Calculated properties

LaPd4As2 (Cmmm)
functional: DFT-r2SCAN
Fermi-level density of states: 0.42 per eV per atom

Ti2BiAs (P63/mmc)
functional: DFT-r2SCAN
Fermi-level density of states: 0.39 per eV per atom

Ta$_2$MoIr (P4/mmm)
functional: DFT-r2SCAN
Fermi-level density of states: 0.52 per eV per atom

Rh$_2$IrO$_6$ (Pnnm)
functional: DFT-r2SCAN
Fermi-level density of states: 0.50 per eV per atom

YPt$_2$In$_7$ (I4/mmm)
functional: DFT-r2SCAN
Fermi-level density of states: 0.30 per eV per atom

ZnGa2 (I4/mmm)
functional: DFT-r2SCAN
Fermi-level density of states: 0.35 per eV per atom

Ti$_4$PdIn (P4/mmm)
functional: DFT-r2SCAN
Fermi-level density of states: 0.61 per eV per atom

Cu$_2$Au$_8$Zn (C2/m)
functional: DFT-r2SCAN
Fermi-level density of states: 0.30 per eV per atom

NiIrSn$_4$ (P4/mmm)
functional: DFT-r2SCAN
Fermi-level density of states: 0.29 per eV per atom

cubic Yb$_4$As$_3$
functional: DFT-r2SCAN
Fermi-level density of states: 2.10 per eV per atom

L21 Rh$_2$FeSn
functional: DFT-r2SCAN
Fermi-level density of states: 0.52 per eV per atom

LaPt10Bi (Pmmm)
functional: DFT-r2SCAN
Fermi-level density of states: 0.66 per eV per atom

HoGa$_3$ (R$\bar{3}$m)
functional: DFT-r2SCAN
Fermi-level density of states: 0.33 per eV per atom

Ba$_4$Pt$_3$Au (Pmm2)
functional: DFT-r2SCAN
Fermi-level density of states: 0.31 per eV per atom

La3Zn2Ga4 (C2/m)
functional: DFT-r2SCAN
Fermi-level density of states: 0.60 per eV per atom

NaMn$_3$(CO$_3$)$_4$ (R32)
functional: r2SCAN+U
Fermi-level density of states: 0.25 per eV per atom